We ran r²SCAN on the (120) face of orthorhombic Sn3Au3K in #59 and found that its surface energy γ is 0.5 J/m².

We ran RPBE on the (121) surface of BaPd5As2 in Immm (remark: perhaps lowered by a distortion) and found that its surface energy γ is 0.5 J/m².

When the (11-21) face of hexagonal InNiY in #189 (non-spin-polarized) is calculated with r²SCAN, the surface energy γ is 1.2 J/m².

When the (310) face of tetragonal TaNiO4 in #109 is calculated with r²SCAN (remark: may be polar), the surface energy γ is 1.1 J/m².

When the (111) face of cubic Zr2Nd2O7 in #227 is calculated with r²SCAN (remark: may be polar), the surface energy γ is 1.6 J/m².

We ran r²SCAN+rVV10 on the (11-20) face of rhombohedral InZnAsTe in #160 and found that its surface energy γ is 0.6 J/m².

We ran r²SCAN+rVV10 on the (013) face of orthorhombic NaCs3Te4 in #71 and found that its surface energy γ is 0.3 J/m².

When the (101) face of triclinic CuVP2O8 in #2 is calculated with r²SCAN+U+rVV10, the surface energy γ is 1.0 J/m².

We ran r²SCAN on the (001) face of orthorhombic Mn2LaBa3O8 in #38 and found that its surface energy γ is 0.5 J/m².

When the (0001) surface of Ti5Sn3 in P63/mcm is calculated with LDA, the surface energy γ is 1.7 J/m².

We ran r²SCAN on the (101) surface of Ta5W in C2/m and found that its surface energy γ is 2.7 J/m².

When the (101) face of orthorhombic WAlCl8 in #63 is calculated with r²SCAN, the surface energy γ is 0.0 J/m².